crystal	space group	system	theory	remark	formation energy [eV]
Sr2CaPbS4	P2/m	neutral S vacancy (next to 1 Ca, 2 Pb and 3 Sr), 32-atom cell, from the pure elements	r2SCAN+rVV10	doubtful: it includes the strain energy of another functional's geometry	4.24
Bi2 Cs2 Mg1 Sr1	P-4m2, tetragonal	V(Cs)^{×}, 24-atom cell, from the pure elements	WC	doubtful: it includes the strain energy of another functional's geometry	2.53